Calculated properties

compound & symmetry & method & ρ [g/cm^3] \\
\hline
AlBa$_{2}$Ge$_{3}$ & Pmm2, #25 & DFT (r2SCAN) & 5.11 \\